Calculated properties

Calculations on the reaction SnH4(g) → SnH3* + H* (dissociative adsorption) at two neighbouring rebonded atoms at a step's foot (bare Si and bare Si) on otherwise H-covered Si(001)-(2×1) with SB steps (rebonded) (periodic surface cell, 4.73 nm²) with r²SCAN+rVV10 (remark: this method missed its lab check on barriers; no saddle was found) yield an activation barrier (from the start of the path) of 0.00 eV.
With HSE06-D3//r²SCAN+rVV10, we obtain for SiH2Cl2 adsorbed on GaN(0001), with OH on three in four of the top Ga atoms and H2O on the rest (coverage 0.95 per nm², intact) (remark: not checked against measurements; the slab has an unscreened polarization field; the surface is metastable, as it has a lower form; at best metastable, as a reacted form is lower in r2SCAN+rVV10; a bond of the surface opens) an adsorption energy (negative if bound) of -0.78 eV.
With RPBE, we obtain for a 3-atom Co cluster on Ru(0001), with a full layer of H in fcc hollows (lowest form found, including any reaction with the surface) (remark: the same calculation in r2SCAN+rVV10 missed its lab check; it reacts with the surface, and a lower structure may well be missing) a binding energy per atom against isolated adatoms (positive if bound) of 0.83 eV, an energy per atom relative to the bulk metal of 1.00 eV and a binding energy per atom against free atoms (positive if bound) of 3.35 eV.
With RPBE on rescaled r²SCAN geometries, we obtain for a free-standing 1.95 nm thick (100) film of IrAl (Pm-3m) (13 atomic layers, both faces Al-terminated, 300 K, current along [011]) (remark: not checked against measurements; the relaxation wasn't fully converged) a ballistic conductance per width (Fermi level shifted by -0.2 eV) of 8.49 G₀/nm, a ballistic conductance per width (Fermi level shifted by -0.1 eV) of 8.92 G₀/nm, a ballistic conductance per width (Fermi level shifted by +0.1 eV) of 11.2 G₀/nm and a ballistic conductance per width (Fermi level shifted by +0.2 eV) of 13.3 G₀/nm.
Calculations on CCHCH₂CHCCH₂CH₂CO(a) → CCHCH₂CHCCHCH₂CO(a) + H(a) on the Ir(111) facet with rev-vdW-DF2 (remark: not checked against measurements) yield a reaction energy (each species adsorbed separately) of -0.05 eV.
Calculations on the gas-phase reaction SiH2Cl2 + NH3 → SiHCl2(NH2) + H2 with transition-state theory on ωB97M-V//PBE0-D3(BJ) (remark: not checked against measurements; the barrier from the reactants' complex may be much higher) yield a log10 of the rate per molecule in s⁻¹ under 100 Pa of the co-reactant (200 °C) of -13.4, a log10 of the rate per molecule in s⁻¹ under 100 Pa of the co-reactant (300 °C) of -10.6 and a log10 of the rate per molecule in s⁻¹ under 100 Pa of the co-reactant (400 °C) of -8.5.
With r²SCAN-D4//PBE0-D3(BJ), we obtain for gaseous RuBr3 an energy of the sextet relative to the quartet of 22.3 kJ/mol and an energy of the doublet relative to the quartet of 48.5 kJ/mol.
With a mean-field microkinetic model on r²SCAN+rVV10//rev-vdW-DF2 (worse than guessing on published processes), we obtain for thermal ALD of Ni2Si on Ni-terminated δ-Ni2Si(100) (axes b < a < c) from NiCp(NO), then SiHCl3, then H2 (doses: 10 Pa for 2 s then 100 Pa for 10 s then 100 Pa for 10 s, with 5 s purges) (remark: this model missed its lab check; the precursor already loosens a ligand as it lands; the model has no sink for the precursor's carbon, so any that stays limits growth; no sign that the precursor is stable; some by-products' volatility is assumed; a dose's limit may be the assumed depth at some temperatures) a highest temperature of the ALD window (scanned from 50 to 400 °C) of 400 °C.
Calculations on a C atom (bonded to 3 H and C) of intact adsorbed EtCOOH on OH-terminated m-HfO₂(-111) (terminal OH: 2.3 nm⁻², bridging OH: 2.3 nm⁻²) (coverage = 0.76/nm2) with PBEsol ΔSCF on r²SCAN+rVV10 geometries (remark: not checked against measurements; at best metastable, as a reacted form is lower) yield a core-level C 1s binding-energy shift (relative to C bonded to 3 H and C in gaseous EtCOOH) of -0.64 eV.
Calculations on the reaction Ru(tmm)(CO)3 → Ru(tmm)(CO)2* + CO* (Ru(tmm)(CO)3 = tricarbonyl(trimethylenemethane)ruthenium) at a full inhibitor layer of diethyl sulfide (bound by Et2S → C4H9S* + ½ H2; 2.7 per nm²), less one molecule per cell, on bare Cu(111) (1.48 nm² cell) with r²SCAN+rVV10 (remark: the inhibitors move aside, over an unknown barrier) yield a reacting Ru-C distance at the transition state of 2.60 Å and a reacting C-Cu distance at the transition state of 1.88 Å.
Calculations on silicon-doped HfO₂ in the polar Pca2_1 phase, Si on 6.25% of cation sites (in-plane lattice fixed to the polar phase's (001) plane at 0% biaxial strain, most stable orientation of this phase, one Hf₃₀Si₂O₆₄ special quasirandom structure) with PBEsol (remark: not checked against measurements) yield a shortest edge of the pseudocubic cell of 4.988 Å, a middle edge of the pseudocubic cell of 5.015 Å and a longest edge of the pseudocubic cell of 5.265 Å.
Calculations on an O atom (bonded to 2 In and 2 Zn; 3.70 Å from the defect) at an O vacancy holding one H (charge +1; as H on metal; the missing O was bonded to 3 In and 1 Zn; nearest metals In at 1.9 Å, Zn at 2.0 Å, In at 2.5 Å, In at 3.1 Å and Zn at 3.5 Å) in amorphous In-Ga-Zn oxide (In:Ga:Zn = 4:2:3) with LAK on r²SCAN geometries (remark: such values missed their lab check; a learned potential made the glass; the sign means little, as η is near 1) yield a quadrupole coupling C_Q of ¹⁷O of 2.61 MHz.
With HSE06 ΔSCF on r²SCAN+rVV10 geometries, we obtain for a Hf atom (in C6H20HfN3O3Sn; bonded to 2 O and 3 N) of the adsorbed product of the step Sn-O-H* + Hf(NMe2)4 → Sn-O-Hf(NMe2)3* + HNMe2 (earlier: SnCl4 binds at O-H and loses Cl as HCl, then H2O replaces the grafted group's Cl with OH, releasing HCl (three times)) on α-cristobalite SiO₂(101) slab with single (Q3) silanols at a coverage of 4.9 nm⁻² (coverage = 0.61/nm2) (remark: not checked against measurements; the product may have lower forms; less sure for a transition metal in a compound) a core-level Hf 4f7/2 binding-energy shift (relative to Hf bonded to 4 N in gaseous Hf(NMe2)4) of 1.40 eV.
With LAK with a full core hole on r²SCAN geometries, we obtain for an O atom (neighbours Zn at 1.94 Å (which has 4 O), Zn at 1.96 Å (4 O), In at 2.00 Å (4 O); 3.72 Å from the defect) at an O vacancy (charge 0; the missing O was bonded to 1 In, 1 Ga and 1 Zn; nearest metals Zn at 1.7 Å, In at 1.7 Å, Ga at 2.8 Å, In at 3.1 Å and Ga at 3.3 Å) in InGaZnO₄ (amorphous, low density, 5.24 g/cm³) (1 eV smearing, energy calibration from the experimental ZnO peak position) (remark: such values missed their lab check; a learned potential made the glass) an onset of the O K-edge absorption (where the cross-section reaches 0.25 Mb) of 530.40 eV, a centroid of the O K-edge absorption (over 528 to 548 eV) of 538.29 eV and a peak energy of the O K-edge absorption (the only peak) of 536.3 eV.
With rev-vdW-DF2, we obtain for adsorbed atomic F on Si-terminated NbSi₂(10-12) (remark: this method missed its lab check) an adsorption energy (negative if bound) of -5.16 eV and a formation energy (against HF(g) and H2(g)) of -1.26 eV.
With r2SCAN, we obtain for an In atom (bonded to 6 O; 2.72 Å from the defect) at an O vacancy (charge +2; the missing O was bonded to 4 In; nearest metals In at 2.1 Å, In at 2.3 Å, In at 2.6 Å, In at 2.7 Å and Zn at 3.0 Å) in non-crystalline In-Zn oxide of metal composition In:Zn = 1:1 (remark: not checked against measurements; a learned potential made the glass; includes a lasting rearrangement of the glass; without the cell's charged background, about 0.2 eV higher per unit of positive charge; with the core hole its sign may differ) an initial-state In 1s binding-energy shift (relative to its element's mean in the defect-free film) of -0.22 eV and an initial-state In 1s binding-energy shift (relative to the same atom without the defect) of -0.18 eV.